Calculated properties

Compound; Symmetry; Case; Functional; Result
Ni5Zn; Cmmm; -; r2SCAN + spin-orbit coupling; "anisotropy constant K 0.28 MJ/m³; MAE 0.023 meV per magnetic atom; anisotropy field 1.4 T; magnetic hardness parameter √(K/(μ₀M_s²)) 1.17; upper limit of the energy product 51 kJ/m³"
51R-SiC; -; free carriers (electrons); HSE06 + spin-orbit coupling; "(S²σ/τ)_max at T = 300 K 7.9 ×10¹⁰ W/(m K² s); (S²σ/τ)_max at T = 600 K 28 ×10¹⁰ W/(m K² s); (S²σ/τ)_max at T = 900 K 55 ×10¹⁰ W/(m K² s)"